Relaxed structures from a DFT study of Er on Al's site in ScAl7N8 (Cm)

They can include metastable forms and reference structures, such as a clean host or a free molecule. Learned potentials proposed many of the starting structures, and made any amorphous part.

A periodic cell (Al27ErN32Sc4), relaxed in r2SCAN with forces of up to 0.13 eV/Å left:
64
Lattice="-5.0116 6.3218 5.4805 5.0116 6.3218 -5.4805 -5.0257 6.3218 -5.484" pbc="T T T"
Al 0.085 11.029 -8.226
N -0.64 9.499 -7.418
Al -2.528 9.431 -7.346
Er -2.504 12.644 -7.323
N -0.312 12.645 -7.291
Al 0.031 6.322 -5.46
N 1.987 6.323 -5.452
Al -4.988 9.484 -5.459
N -3.037 9.497 -5.478
Sc -0.016 9.499 -5.483
N 2.053 9.524 -5.518
Al -4.988 15.806 -5.46
N -3.038 15.792 -5.478
N -3.082 12.645 -5.257
Al -2.474 7.888 -4.572
Al 2.544 7.971 -4.588
N -0.61 7.812 -4.534
N -5.605 7.997 -4.489
N -5.616 10.938 -4.47
Al -2.485 11.07 -4.479
N -0.591 11.17 -4.488
Al -2.485 14.22 -4.479
N -5.616 14.352 -4.47
N -5.605 17.292 -4.488
N 1.845 4.545 -2.861
N 1.845 8.1 -2.86
N -3.029 4.717 -2.756
Al -0.02 4.71 -2.774
N -3.029 7.93 -2.756
Al -0.019 7.935 -2.773
Al -4.926 7.939 -2.746
Al -4.99 11.037 -2.721
N -3.09 11.034 -2.683
Al 0.024 11.093 -2.726
Al -4.989 14.252 -2.721
N -3.089 14.254 -2.682
N -0.562 6.323 -1.957
Al -2.501 6.323 -1.861
Al -7.54 9.537 -1.866
N -5.652 9.468 -1.937
N -0.647 12.645 -1.933
N -0.537 3.141 -1.814
Al -2.434 3.167 -1.829
Al -2.434 9.479 -1.827
N -0.537 9.505 -1.815
Al -7.455 12.645 -1.826
N -5.538 12.645 -1.829
Al -2.525 12.644 -1.834
N -2.951 6.323 0.027
Sc -0.098 6.323 0.05
N -2.96 9.444 -0.037
Sc -5.029 9.469 -0.003
N -7.99 12.644 -0.015
Sc -0.023 12.644 -0.002
Al -4.903 6.323 0.053
Al -2.467 10.997 0.892
Al -7.486 11.079 0.908
N -5.622 11.155 0.946
Al -2.46 4.716 0.961
N -5.602 7.796 0.992
Al -2.46 7.93 0.961
N -3.084 4.795 2.759
Al -4.988 7.874 2.755
N -3.083 7.851 2.758

A periodic cell (Al27ErN32Sc4, charge +2), relaxed in r2SCAN with forces of up to 0.53 eV/Å left:
64
Lattice="-5.0116 6.3218 5.4805 5.0116 6.3218 -5.4805 -5.0257 6.3218 -5.484" pbc="T T T"
Al 0.155 11.025 -8.28
N -0.715 9.581 -7.426
N -0.016 12.648 -7.25
Al -2.472 9.177 -7.155
Er -2.148 12.329 -6.952
N -2.964 6.337 -5.495
Al -5.008 9.491 -5.451
Sc 0.02 9.505 -5.478
Al -5.008 15.814 -5.456
N -3.051 9.521 -5.449
N 2.087 9.466 -5.438
N -3.071 15.796 -5.441
N -3.14 12.644 -5.116
N -0.594 7.816 -4.555
Al 2.55 7.804 -4.636
Al -2.456 7.878 -4.521
N -5.615 7.98 -4.496
N -5.59 10.931 -4.457
N -0.617 11.18 -4.523
N -5.6 14.38 -4.456
N -5.619 17.331 -4.497
Al -2.522 11.056 -4.383
Al -2.509 14.238 -4.446
N 1.652 5.47 -3.098
N 1.766 7.123 -2.984
Al -0.149 4.874 -2.794
Al -0.075 7.759 -2.766
Al -4.914 7.95 -2.769
N -3.006 4.667 -2.749
N -3.038 7.989 -2.75
Al -4.976 11.044 -2.725
Al 0.011 11.067 -2.746
Al -4.97 14.262 -2.737
N -3.081 14.306 -2.661
N -3.083 10.999 -2.629
N -0.624 12.642 -1.982
N -0.815 6.327 -1.906
N -5.699 9.442 -1.944
N -5.559 12.66 -1.864
Al -2.503 12.659 -1.918
Al -2.384 3.171 -1.789
N -0.453 3.205 -1.843
Al -2.704 6.333 -1.812
N -0.45 9.436 -1.849
Al -2.387 9.464 -1.792
Al -7.455 12.624 -1.829
Al -7.479 9.7 -1.676
N -3.034 12.659 -0.164
Sc -0.145 6.334 0.033
Sc -4.994 9.472 -0.005
N -2.921 9.498 0.035
Al -4.967 12.645 -0.029
N -2.909 6.324 0.138
Al -4.782 6.343 0.152
Al -2.472 11.16 0.805
Al -7.487 11.089 0.929
N -5.644 11.152 0.892
Al -2.412 4.686 0.988
N -5.614 7.81 0.974
Al -2.418 7.959 0.986
Al -5.006 7.898 2.737
N -3.094 4.741 2.766
N -3.1 7.855 2.76
Sc -5.012 6.336 5.44

A periodic cell (Al27ErN32Sc4, charge -2), relaxed in r2SCAN with forces of up to 0.37 eV/Å left:
64
Lattice="-5.0116 6.3218 5.4805 5.0116 6.3218 -5.4805 -5.0257 6.3218 -5.484" pbc="T T T"
Al 0.034 11.019 -8.239
N -0.626 9.495 -7.362
Al -2.508 9.446 -7.318
N -0.367 12.657 -7.312
Er -2.647 12.757 -7.269
N 2.097 9.547 -5.556
Al -4.89 15.609 -5.573
N -2.955 6.327 -5.483
N 2.019 6.316 -5.462
Al -4.964 9.507 -5.465
N -3.013 9.473 -5.455
N -2.906 15.828 -5.478
Al 0.059 6.338 -5.414
Sc 0.033 9.457 -5.425
N -2.992 12.575 -5.145
Al 2.605 7.983 -4.654
Al -2.438 7.878 -4.532
N -5.553 7.981 -4.543
N -5.581 10.964 -4.501
N -0.551 11.151 -4.496
Al -2.476 14.2 -4.488
N -5.573 17.205 -4.531
N -0.579 7.799 -4.438
Al -2.448 11.023 -4.441
N -5.686 14.352 -4.381
N 1.912 8.191 -2.994
N 1.87 4.555 -2.842
N -3.078 4.711 -2.775
Al -0.003 4.685 -2.782
Al -4.946 7.932 -2.769
Al -4.978 11.062 -2.759
N -3.052 7.925 -2.739
N -3.095 11.029 -2.662
Al 0.04 11.117 -2.743
Al -4.991 14.255 -2.694
N -3.085 14.262 -2.682
Al 0.071 7.93 -2.554
N -0.661 6.219 -2.018
N -5.631 9.485 -1.984
Al -2.43 3.187 -1.857
Al -2.526 6.3 -1.869
Al -7.518 9.55 -1.902
N -0.592 9.603 -1.862
N -0.641 12.659 -1.943
N -0.53 3.129 -1.83
Al -2.454 9.483 -1.811
N -5.522 12.649 -1.792
Al -2.517 12.639 -1.847
Al -7.434 12.658 -1.811
Al -4.94 6.314 0.023
N -2.991 6.33 0.016
Sc -0.036 6.478 -0.043
N -3.004 9.436 -0.023
Sc -5.084 9.466 -0.031
Sc -0.004 12.584 -0.009
Al -2.414 4.744 0.933
Al -2.438 10.969 0.899
Al -7.454 11.095 0.923
N -5.587 11.158 0.946
N -5.58 7.789 0.998
Al -2.493 7.923 0.976
N -3.059 4.829 2.747
Al -4.978 7.878 2.757
N -3.085 7.862 2.791

A periodic cell (Al27ErN32Sc4, charge -2, atomic moments summing to 1.1 μB), relaxed in r2SCAN with forces of up to 0.14 eV/Å left:
64
Lattice="-5.0116 6.3218 5.4805 5.0116 6.3218 -5.4805 -5.0257 6.3218 -5.484" pbc="T T T"
Al 0.027 11.031 -8.239
Al -2.52 9.438 -7.352
N -0.639 9.486 -7.416
Er -2.67 12.645 -7.258
N -0.375 12.645 -7.305
N -2.966 6.323 -5.483
N 2.003 6.323 -5.464
N -2.992 9.482 -5.468
Sc -0.014 9.482 -5.478
N 2.052 9.54 -5.527
Al -4.951 9.573 -5.496
Al -4.95 15.716 -5.496
N -2.991 15.807 -5.468
Al 0.041 6.323 -5.421
N -2.953 12.645 -5.101
Al 2.574 7.987 -4.614
N -0.596 7.815 -4.502
Al -2.461 7.883 -4.549
N -5.579 8.028 -4.536
N -5.634 10.955 -4.451
N -0.557 11.15 -4.478
N -5.634 14.335 -4.451
N -5.578 17.261 -4.536
Al -2.458 11.057 -4.446
Al -2.458 14.232 -4.446
N 1.878 4.507 -2.922
N 1.878 8.139 -2.922
N -3.088 4.709 -2.761
Al -4.984 7.936 -2.758
N -3.088 7.936 -2.761
Al 0.013 4.718 -2.696
Al 0.013 7.927 -2.696
Al -4.991 11.049 -2.734
N -3.095 11.017 -2.658
Al 0.035 11.094 -2.725
Al -4.991 14.24 -2.734
N -3.095 14.272 -2.658
N -0.717 6.323 -2.065
Al -2.564 6.323 -1.875
Al -7.532 9.53 -1.872
N -5.651 9.481 -1.935
Al -2.526 12.645 -1.85
N -0.646 12.645 -1.942
N -0.561 3.11 -1.835
Al -2.447 3.183 -1.829
Al -2.447 9.462 -1.829
N -0.56 9.535 -1.835
Al -7.441 12.645 -1.811
N -5.53 12.645 -1.798
Sc -0.028 6.323 -0.073
Al -4.964 6.323 0.032
N -3.009 6.323 0.019
N -2.959 9.427 -0.047
Sc -5.025 9.485 0.003
Sc -0.015 12.645 -0.007
Al -2.438 10.98 0.867
Al -7.472 11.084 0.932
Al -2.459 4.738 0.953
N -5.568 7.817 1.002
Al -2.458 7.908 0.953
N -5.607 11.153 0.978
N -3.076 4.805 2.772
N -3.076 7.84 2.772
Al -4.976 7.874 2.756

A periodic cell (Al27ErN32Sc4, charge -4), relaxed in r2SCAN with forces of up to 0.14 eV/Å left:
64
Lattice="-5.0116 6.3218 5.4805 5.0116 6.3218 -5.4805 -5.0257 6.3218 -5.484" pbc="T T T"
Al -0.002 11.006 -8.276
N -0.63 9.476 -7.403
Al -2.51 9.452 -7.35
N -0.366 12.645 -7.334
Er -2.705 12.645 -7.235
Al -4.894 9.723 -5.584
Al -4.892 15.564 -5.586
N -2.946 6.323 -5.461
N 2.035 6.323 -5.483
Sc -0.04 9.464 -5.451
N 2.031 9.554 -5.546
Al 0.072 6.323 -5.367
N -2.913 9.457 -5.448
N -2.912 15.832 -5.448
N -2.911 12.644 -5.089
Al 2.618 8.012 -4.655
N -5.538 8.071 -4.594
N -5.538 17.22 -4.594
Al -2.423 7.869 -4.511
Al -2.457 11.051 -4.453
N -0.55 11.157 -4.484
Al -2.456 14.238 -4.453
N -0.555 7.801 -4.441
N -5.679 10.976 -4.409
N -5.679 14.312 -4.409
N 1.948 4.494 -2.975
N 1.947 8.152 -2.975
N -3.131 4.696 -2.766
N -3.131 7.949 -2.766
Al -5.013 7.961 -2.795
N -3.118 11.028 -2.668
Al -5.008 11.064 -2.727
Al 0.024 11.103 -2.732
Al -5.008 14.225 -2.727
N -3.118 14.262 -2.668
Al 0.065 4.722 -2.551
Al 0.064 7.923 -2.551
N -0.858 6.323 -2.072
N -0.653 12.645 -1.95
N -0.611 3.054 -1.878
Al -2.659 6.323 -1.867
Al -7.521 9.515 -1.87
N -5.641 9.491 -1.923
N -0.612 9.592 -1.879
Al -2.529 12.645 -1.866
Al -2.472 3.182 -1.847
Al -2.472 9.464 -1.847
Al -7.439 12.645 -1.788
N -5.531 12.644 -1.754
Sc -0.052 6.322 -0.163
N -2.982 9.414 -0.066
Al -4.992 6.323 0.019
N -3.061 6.323 0.038
Sc -5.052 9.504 0.029
Al -2.393 10.956 0.825
Al -2.481 4.741 0.962
N -5.561 7.811 0.997
Al -2.48 7.904 0.962
Al -7.435 11.099 0.969
N -5.566 11.167 1.039
Al -4.987 7.864 2.749
N -3.09 4.808 2.796
N -3.09 7.838 2.796
Sc -5.013 6.323 5.466

A periodic cell (Al27ErN32Sc4, charge -3, atomic moments summing to 0.6 μB), relaxed in r2SCAN with forces of up to 0.12 eV/Å left:
64
Lattice="-5.0116 6.3218 5.4805 5.0116 6.3218 -5.4805 -5.0257 6.3218 -5.484" pbc="T T T"
Al 0.007 11.014 -8.255
N -0.637 9.483 -7.387
Al -2.515 9.448 -7.34
N -0.375 12.648 -7.319
Er -2.691 12.691 -7.247
Al -4.895 15.579 -5.581
N -2.958 6.327 -5.473
N 2.02 6.318 -5.474
N -2.985 9.477 -5.458
N 2.062 9.548 -5.547
Al -4.945 9.584 -5.501
N -2.917 15.83 -5.461
Al 0.057 6.333 -5.393
Sc -0.002 9.466 -5.445
N -2.938 12.628 -5.096
Al 2.602 7.99 -4.65
N -5.554 8.018 -4.566
N -5.564 17.209 -4.561
N -0.578 7.81 -4.452
Al -2.441 7.881 -4.527
N -5.636 10.957 -4.452
N -0.554 11.153 -4.489
Al -2.462 14.228 -4.459
Al -2.456 11.047 -4.444
N -5.676 14.315 -4.408
N 1.923 8.166 -2.981
N 1.895 4.52 -2.917
N -3.114 4.705 -2.769
Al -4.992 7.941 -2.776
N -3.104 7.942 -2.758
Al 0.02 4.722 -2.681
N -3.112 11.028 -2.662
Al -4.998 11.062 -2.741
Al 0.029 11.111 -2.737
Al -5.002 14.238 -2.718
N -3.102 14.273 -2.665
Al 0.06 7.931 -2.558
N -0.783 6.283 -2.067
N -5.643 9.487 -1.951
Al -2.605 6.317 -1.871
Al -7.525 9.527 -1.884
N -0.606 9.598 -1.871
Al -2.527 12.645 -1.859
N -0.65 12.657 -1.946
N -0.565 3.109 -1.842
Al -2.451 3.193 -1.845
Al -2.467 9.474 -1.831
N -5.53 12.646 -1.775
Al -7.44 12.651 -1.8
Sc -0.036 6.367 -0.112
Al -4.977 6.322 0.023
N -3.035 6.323 0.026
N -2.991 9.421 -0.047
Sc -5.065 9.487 -0.001
Sc -0.009 12.607 -0.01
Al -2.454 4.742 0.949
Al -2.422 10.96 0.861
Al -7.453 11.097 0.946
N -5.567 7.811 1.005
Al -2.483 7.908 0.964
N -5.585 11.162 0.991
N -3.078 4.816 2.774
N -3.087 7.848 2.791
Al -4.98 7.88 2.759

A periodic cell (Al27ErN32Sc4, charge -1, atomic moments summing to 0.5 μB), relaxed in r2SCAN with forces of up to 0.21 eV/Å left:
64
Lattice="-5.0116 6.3218 5.4805 5.0116 6.3218 -5.4805 -5.0257 6.3218 -5.484" pbc="T T T"
Al 0.059 11.026 -8.231
N -0.628 9.497 -7.39
Al -2.512 9.438 -7.329
N -0.343 12.649 -7.299
Er -2.586 12.702 -7.295
N 2.005 6.319 -5.457
Al -4.972 9.503 -5.463
N -3.021 9.485 -5.464
Sc 0.017 9.475 -5.456
N 2.085 9.537 -5.532
Al -4.944 15.73 -5.497
N -2.98 15.798 -5.481
Al 0.046 6.327 -5.439
N -3.008 12.605 -5.173
Al -2.457 7.883 -4.553
Al 2.576 7.976 -4.618
N -0.596 7.803 -4.491
N -5.578 7.996 -4.516
N -5.584 10.965 -4.494
Al -2.458 11.042 -4.451
N -0.56 11.153 -4.487
Al -2.466 14.206 -4.467
N -5.586 17.254 -4.512
N -5.644 14.362 -4.423
N 1.877 8.157 -2.932
N 1.864 4.549 -2.848
N -3.054 4.71 -2.766
Al -0.006 4.693 -2.786
Al -4.937 7.932 -2.757
N -3.041 7.925 -2.747
Al 0.024 7.922 -2.687
N -3.081 11.023 -2.663
Al -4.974 11.052 -2.748
Al 0.043 11.099 -2.732
Al -4.982 14.254 -2.707
N -3.08 14.261 -2.671
N -0.616 6.265 -2.012
N -5.639 9.479 -1.967
Al -2.508 6.308 -1.87
Al -7.525 9.55 -1.888
N -0.636 12.647 -1.937
N -0.527 3.134 -1.826
Al -2.425 3.179 -1.836
Al -2.435 9.472 -1.815
N -0.551 9.538 -1.83
N -5.523 12.647 -1.812
Al -2.514 12.639 -1.839
Al -7.437 12.652 -1.82
Al -4.919 6.314 0.039
N -2.967 6.331 0.017
Sc -0.046 6.424 -0.015
N -2.973 9.442 -0.027
Sc -5.042 9.463 -0.025
N -7.972 12.643 -0.011
Sc -0.008 12.623 -0.001
Al -2.424 4.738 0.941
Al -2.45 10.987 0.9
Al -7.472 11.08 0.914
N -5.606 11.146 0.938
N -5.579 7.793 0.997
Al -2.469 7.926 0.967
N -3.061 4.816 2.749
Al -4.974 7.874 2.757
N -3.075 7.857 2.773

A periodic cell (Al27ErN32Sc4), relaxed in r2SCAN with forces of up to 0.11 eV/Å left:
64
Lattice="-5.0116 6.3218 5.4805 5.0116 6.3218 -5.4805 -5.0257 6.3218 -5.484" pbc="T T T"
Al 0.017 11.044 -8.184
N -0.645 9.464 -7.419
Al -2.524 9.474 -7.326
Al -2.461 12.642 -7.303
N -0.545 12.643 -7.292
Er -0.031 6.323 -5.468
N 2.209 6.32 -5.464
Al -4.986 9.465 -5.465
N -3.057 9.498 -5.478
Sc -0.011 9.534 -5.477
N 2.063 9.46 -5.474
N -2.981 12.642 -5.486
Al -4.987 15.819 -5.465
N -3.058 15.785 -5.479
Al -2.523 7.937 -4.504
Al 2.614 7.925 -4.521
N -5.547 7.992 -4.47
N -5.618 10.939 -4.547
Al -2.481 11.082 -4.546
N -0.606 11.18 -4.497
Al -2.482 14.201 -4.546
N -5.619 14.346 -4.547
N -5.546 17.292 -4.469
N -0.677 8.022 -4.366
Al -5.002 11.024 -2.804
Al -5.003 14.26 -2.804
N -3.101 4.722 -2.685
Al 0.028 4.711 -2.676
N 1.94 4.752 -2.726
Al -4.995 7.919 -2.705
N -3.101 7.92 -2.685
Al 0.027 7.93 -2.676
N 1.94 7.888 -2.726
N -3.086 11.054 -2.73
Al 0.021 11.074 -2.748
N -3.086 14.23 -2.73
N -5.63 12.642 -2.091
N -0.58 12.641 -1.952
N -0.616 6.321 -1.944
N -5.656 9.498 -1.939
Al -7.503 12.643 -1.898
Al -2.453 12.642 -1.864
Al -2.443 3.145 -1.817
N -0.533 3.122 -1.792
Al -2.507 6.321 -1.838
Al -7.535 9.488 -1.846
Al -2.444 9.496 -1.816
N -0.534 9.52 -1.793
Al -4.983 6.319 0.026
N -3.028 6.321 0.019
Sc -0.023 6.321 0.006
Sc -5.023 9.427 0.003
N -2.947 9.502 0.008
Sc -10.028 12.643 -0.007
N -7.885 12.642 -0.006
Al -2.463 4.715 0.935
Al -2.464 7.926 0.935
N -5.618 7.778 0.985
Al -7.536 11.026 0.976
Al -2.398 11.036 0.96
N -5.688 10.944 1.113
N -3.098 4.733 2.735
Al -4.992 7.889 2.734
N -3.099 7.907 2.734

A periodic cell (Al27ErN32Sc4, charge +2), relaxed in r2SCAN with forces of up to 0.60 eV/Å left:
64
Lattice="-5.0116 6.3218 5.4805 5.0116 6.3218 -5.4805 -5.0257 6.3218 -5.484" pbc="T T T"
Al 0.049 11.046 -8.135
Al -2.499 9.474 -7.327
N -0.602 9.453 -7.334
Al -2.437 12.643 -7.277
N -0.54 12.643 -7.285
Al -4.932 9.447 -5.503
N 1.929 9.371 -5.475
N -2.965 12.645 -5.46
Al -4.933 15.842 -5.503
Sc -0.174 9.338 -5.359
N -2.949 9.436 -5.445
N -2.951 15.853 -5.447
Sc -5.053 12.642 -5.303
N -5.664 10.847 -4.593
N -5.663 14.439 -4.595
Al -2.662 7.769 -4.512
Al 2.686 7.946 -4.486
Al -2.471 11.075 -4.547
N -0.585 11.11 -4.545
Al -2.468 14.216 -4.548
N -5.485 8.031 -4.436
N -5.488 17.255 -4.435
N -0.734 5.481 -4.311
N -0.743 7.17 -4.302
Al -5.048 10.979 -2.872
Al -5.049 14.31 -2.876
Al 0.077 11.041 -2.794
N -3.073 4.743 -2.669
N 1.945 4.763 -2.716
Al -4.963 7.919 -2.653
N -3.075 7.901 -2.667
N 1.945 7.88 -2.716
N -3.11 11.076 -2.727
N -3.112 14.209 -2.726
Al 0.042 4.849 -2.589
Al 0.041 7.795 -2.588
N -5.702 12.643 -2.277
N -0.487 12.645 -2.092
Al -2.296 12.641 -2.001
N -0.541 3.166 -1.873
N -5.614 9.51 -1.855
N -0.54 9.479 -1.875
Al -7.562 12.643 -1.941
Al -2.486 3.143 -1.811
Al -2.501 6.322 -1.759
Al -7.51 9.491 -1.846
Al -2.485 9.5 -1.811
N -0.614 6.321 -1.722
Er -4.605 12.673 -0.453
N -8.108 12.644 -0.109
Al -4.984 6.326 0.02
N -3.077 9.589 0.005
N -2.492 12.643 -0.034
Sc -0.171 12.643 -0.04
N -3.056 6.321 0.059
Sc -5.178 9.642 0.115
Al -2.516 4.672 0.905
N -5.594 7.866 0.933
Al -2.516 7.971 0.904
Al -2.329 11.019 0.992
Al -7.67 11.197 0.966
N -3.075 4.689 2.71
Al -4.935 7.928 2.685
N -3.074 7.954 2.71

A periodic cell (Al27ErN32Sc4, charge -2, atomic moments summing to 1.3 μB), relaxed in r2SCAN with forces of up to 0.14 eV/Å left:
64
Lattice="-5.0116 6.3218 5.4805 5.0116 6.3218 -5.4805 -5.0257 6.3218 -5.484" pbc="T T T"
Al 0.007 11.056 -8.18
N -0.699 9.522 -7.444
Al -2.55 9.488 -7.333
Al -2.469 12.642 -7.322
N -0.559 12.642 -7.299
Al -2.551 15.796 -7.335
Sc 0.027 9.404 -5.528
N -3.074 9.494 -5.486
N 2.133 9.503 -5.468
N -2.948 12.642 -5.497
N -3.073 15.79 -5.486
Al -4.993 9.48 -5.444
Sc -5.016 12.642 -5.409
Al -4.992 15.804 -5.445
Al -2.44 11.061 -4.572
Al -2.44 14.223 -4.572
Al -2.555 7.915 -4.501
Al 2.616 7.942 -4.549
N -5.536 8.005 -4.463
N -5.588 10.943 -4.487
N -0.576 11.148 -4.533
N -5.589 14.342 -4.488
N -5.535 17.278 -4.462
N -0.749 7.983 -4.311
N -3.042 11.046 -2.762
Al 0.019 11.055 -2.784
N -3.043 14.239 -2.762
N -3.121 4.728 -2.662
Al -0.007 4.73 -2.674
N 1.911 4.765 -2.749
Al -5.006 7.906 -2.701
N -3.122 7.912 -2.662
Al -0.007 7.91 -2.674
N 1.91 7.875 -2.75
Al -4.986 11.013 -2.696
Al -4.986 14.272 -2.698
N -5.709 12.643 -2.128
N -5.712 9.439 -1.966
N -0.558 12.642 -2.016
N -0.621 6.32 -1.868
Al -7.55 12.642 -1.887
Al -2.422 12.642 -1.899
Al -2.431 3.148 -1.813
N -0.522 3.124 -1.78
Al -2.509 6.321 -1.808
Al -2.431 9.493 -1.813
N -0.522 9.516 -1.781
Er -4.983 12.644 -0.07
Al -4.984 6.32 0.03
N -3.021 6.321 0.042
N -2.88 9.461 0.013
Sc -4.987 9.558 -0.049
N -7.981 12.642 -0.013
N -2.648 12.64 -0.007
Sc -0.11 12.642 -0.025
N -5.588 7.814 0.947
Al -2.393 11.019 0.934
Al -2.44 4.726 0.956
Al -2.441 7.916 0.955
Al -7.566 11.048 0.98
N -5.759 10.98 1.169
N -3.112 4.724 2.734
Al -4.993 7.908 2.696
N -3.112 7.918 2.734

A periodic cell (Al27ErN32Sc4, charge -4), relaxed in r2SCAN with forces of up to 0.17 eV/Å left:
64
Lattice="-5.0116 6.3218 5.4805 5.0116 6.3218 -5.4805 -5.0257 6.3218 -5.484" pbc="T T T"
Al -0.026 11.04 -8.156
N -0.659 9.476 -7.391
Al -2.519 9.484 -7.317
Al -2.459 12.642 -7.326
N -0.567 12.641 -7.284
Al -2.519 15.8 -7.317
Sc 0.09 9.267 -5.457
N -3.098 9.487 -5.487
N 2.21 9.609 -5.529
N -2.897 12.642 -5.481
N -3.093 15.799 -5.485
Al -5.026 9.464 -5.434
Sc -4.955 12.641 -5.409
Al -5.018 15.818 -5.434
Al 2.498 7.96 -4.656
Al -2.398 11.029 -4.588
Al -2.399 14.253 -4.587
Al -2.622 7.881 -4.505
N -5.557 10.965 -4.483
N -0.537 11.119 -4.545
N -5.558 14.319 -4.486
N -5.605 8.035 -4.421
N -5.598 17.245 -4.418
N -0.87 7.973 -4.214
N -3.018 11.027 -2.784
Al 0.074 11.051 -2.799
N -3.02 14.256 -2.78
N -3.165 4.75 -2.66
Al 0.005 4.739 -2.667
N 1.921 4.758 -2.728
Al -5.041 7.92 -2.679
N -3.169 7.892 -2.656
Al 0.006 7.902 -2.667
N 1.922 7.883 -2.72
Al -4.952 11.014 -2.719
Al -4.955 14.271 -2.724
N -5.62 12.644 -2.079
N -0.498 12.643 -2.087
Al -2.352 12.639 -1.972
N -5.672 9.484 -1.914
N -0.49 3.11 -1.788
Al -2.402 3.188 -1.845
Al -2.515 6.321 -1.811
N -0.616 6.32 -1.83
Al -2.402 9.453 -1.844
N -0.489 9.531 -1.784
Al -7.497 12.642 -1.847
N -2.478 12.635 -0.128
Al -4.976 6.32 0.035
N -3.021 6.321 0.043
N -2.808 9.357 -0.045
Sc -4.927 9.692 0.017
N -8.044 12.642 -0.036
Sc -0.254 12.641 -0.033
Er -4.827 12.652 -0.038
Al -2.5 10.997 0.828
Al -2.407 4.758 0.941
N -5.55 7.842 0.937
Al -2.408 7.883 0.94
Al -7.626 11.084 0.976
N -5.869 11 1.259
N -3.054 4.728 2.73
Al -4.937 7.912 2.681
N -3.053 7.912 2.73

A periodic cell (Al27ErN32Sc4, charge -4, atomic moments summing to 1.3 μB), relaxed in r2SCAN with forces of up to 0.30 eV/Å left:
64
Lattice="-5.0116 6.3218 5.4805 5.0116 6.3218 -5.4805 -5.0257 6.3218 -5.484" pbc="T T T"
Al -0.019 11.043 -8.158
N -0.682 9.506 -7.399
Al -2.53 9.484 -7.309
Al -2.452 12.645 -7.312
N -0.558 12.643 -7.294
Al -2.535 15.795 -7.316
Sc 0.118 9.297 -5.48
N -3.105 9.487 -5.486
N 2.237 9.589 -5.513
N -2.902 12.645 -5.482
N -3.116 15.794 -5.491
Al -5.029 9.484 -5.437
Sc -4.964 12.643 -5.405
Al -5.033 15.797 -5.44
Al 2.533 7.953 -4.608
Al -2.402 11.032 -4.596
N -0.538 11.126 -4.562
Al -2.4 14.259 -4.597
Al -2.611 7.885 -4.516
N -5.547 10.971 -4.459
N -5.552 14.314 -4.457
N -5.572 8.021 -4.446
N -5.565 17.256 -4.433
N -0.839 7.942 -4.288
N -3.001 11.033 -2.796
Al 0.053 11.051 -2.809
N -3.009 14.252 -2.789
N -3.157 4.745 -2.656
Al 0.004 4.742 -2.698
N 1.931 4.762 -2.701
Al -5.034 7.921 -2.686
N -3.154 7.9 -2.665
Al 0.001 7.896 -2.7
N 1.92 7.873 -2.714
Al -4.96 14.261 -2.657
Al -4.958 11.014 -2.644
N -5.69 12.644 -2.082
N -0.512 12.646 -2.082
Al -2.373 12.637 -1.965
N -5.707 9.443 -1.927
Al -7.533 12.642 -1.852
N -0.496 3.126 -1.801
Al -2.407 3.179 -1.844
Al -2.51 6.322 -1.812
N -0.615 6.321 -1.849
Al -2.411 9.47 -1.843
N -0.498 9.516 -1.804
N -2.483 12.622 -0.102
Al -4.967 6.328 0.025
N -3.005 6.326 0.046
N -2.771 9.39 -0.029
Sc -4.887 9.694 0.004
N -8.078 12.641 -0.027
Er -4.821 12.61 -0.027
Sc -0.231 12.638 -0.033
N -5.548 7.854 0.913
Al -2.462 11.001 0.901
Al -2.396 4.754 0.958
Al -2.401 7.894 0.956
Al -7.642 11.072 0.967
N -5.877 11.004 1.215
N -3.08 4.724 2.731
Al -4.959 7.917 2.669
N -3.08 7.92 2.732

A periodic cell (Al27ErN32Sc4, charge -3, atomic moments summing to 0.6 μB), relaxed in r2SCAN with forces of up to 0.48 eV/Å left:
64
Lattice="-5.0116 6.3218 5.4805 5.0116 6.3218 -5.4805 -5.0257 6.3218 -5.484" pbc="T T T"
Al 0.008 11.04 -8.153
N -0.695 9.522 -7.398
Al -2.545 9.482 -7.311
Al -2.474 12.639 -7.322
N -0.569 12.631 -7.292
Al -2.556 15.788 -7.337
Sc 0.099 9.299 -5.481
N -3.128 9.488 -5.489
N 2.208 9.573 -5.515
N -2.937 12.629 -5.493
N -3.064 15.791 -5.483
Al -5.052 9.475 -5.442
Sc -5.001 12.645 -5.407
Al -4.979 15.795 -5.436
Al 2.493 7.92 -4.612
Al -2.431 11.028 -4.587
Al -2.427 14.217 -4.582
Al -2.63 7.903 -4.504
N -5.602 7.996 -4.464
N -5.571 10.961 -4.472
N -0.565 11.11 -4.55
N -5.583 14.337 -4.477
N -5.521 17.248 -4.433
N -0.86 7.964 -4.271
N 1.916 4.758 -2.752
N -3.034 11.031 -2.778
Al 0.023 11.046 -2.796
N -3.022 14.235 -2.773
N -3.121 4.738 -2.676
Al -0.002 4.733 -2.672
Al -5.05 7.898 -2.706
Al -0.02 7.895 -2.685
N 1.898 7.87 -2.723
Al -4.979 11.011 -2.681
Al -4.978 14.277 -2.665
N -3.17 7.908 -2.643
N -5.698 12.639 -2.097
N -5.722 9.44 -1.96
N -0.534 12.644 -2.048
N -0.628 6.311 -1.854
Al -7.548 12.635 -1.868
Al -2.396 12.62 -1.935
N -0.509 3.12 -1.803
Al -2.412 3.164 -1.84
Al -2.518 6.322 -1.808
Al -2.439 9.483 -1.817
N -0.524 9.511 -1.772
N -2.577 12.551 -0.061
Er -4.902 12.698 -0.076
Al -4.985 6.301 0.032
N -3.021 6.33 0.045
N -2.891 9.449 0.015
Sc -4.998 9.589 -0.049
N -8.04 12.633 -0.02
Sc -0.181 12.628 -0.026
N -5.573 7.819 0.929
Al -2.368 10.985 0.936
Al -2.417 4.745 0.953
Al -2.433 7.913 0.959
Al -7.573 11.07 0.971
N -5.76 11.008 1.172
N -3.108 4.719 2.728
Al -4.975 7.909 2.682
N -3.094 7.913 2.735
